DFT results

formula  system  theory  remark  average interatomic distance in the bonds that stretch [Å]  k_∥ (Cartesian, interatomic, along the bond) [eV/Å²]  share of the assigned vibration in the band [%]
OH-terminated α-cristobalite SiO₂(101) with 4.9 single Si-OH groups per nm²  band of the Si-O stretch of OH bonded to Si (mixed with the motion of the slab's own bonds; the lower in wavenumber of 2 such; 3 modes per cell) at the reacting site after the step O-SiMe3* + MoO2Cl2 → O-MoO2Cl* + SiMe3Cl (earlier: SiMe3(NMe2) binds at O-H and loses NMe2 as HNMe2), 1.6 nm² cell  r2SCAN+rVV10  the product may have lower forms  1.630  26.1  71